Computed values

bilayer of a-Hf0.5Zr0.5O2 on top of a-SiO2, interstitial H (charge -1; 0.5 Å into the amorphous SiO2 from the interface; nearest its centre are H at 0.0 Å, Hf at 1.8 Å and O at 2.6 Å) in a stack / PBEsol on HSE06 geometries (remark: atoms' shifts narrowly missed their lab check; one small model of the interface; includes a wider rearrangement of the stack) / initial-state O 1s binding-energy shift caused by the defect (one atom 3.5 Å from the defect's centre) 0.08 eV / initial-state O 1s binding-energy shift caused by the defect (one atom 3.6 Å from the defect's centre) -0.08 eV / initial-state Si 2p binding-energy shift caused by the defect (one atom 3.6 Å from the defect's centre) -0.07 eV